DFT results

At the DFT-HSE06 level, TiSnO4 [Cmmm] shows a theoretical E_gap of 3.47 eV.